{"formula": "splitting of SiFN(CH3)2* into N(CH3)2* and SiF* on the Mo5Si3(110) surface with silicon as the outermost layer", "xc": "rev-vdW-DF2", "N-Si distance in the transition state (breaking bond) [Å]": 2.55, "magnitude of the transition state's imaginary frequency (rigid slab) [cm-1]": 129, "net Bader charge on the adsorbate in the transition state [e]": -0.56, "zero-point correction to the forward barrier [eV]": -0.02}